Simulation summary

Calculations on C replacing As (C_As) in In₇AlAs₈ (space group #216) (site 16e at 0.88 0.88 0.88) with hybrid DFT (HSE06) yield a transition level above valence band (0/-1) of 0.04 eV and a transition level below conduction band (0/-1) of 0.66 eV.
Calculations on Al on Sn's site in SrSnS3 (space group Pnma) with r²SCAN with HSE06 band edges yield a transition level above valence band (0/-1) of 0.45 eV and a transition level below conduction band (0/-1) of 1.16 eV.